Q: What does DFT-r2SCAN give for Be13 Li3 Pd2 (#187)?
A: The compression modulus is 106 GPa.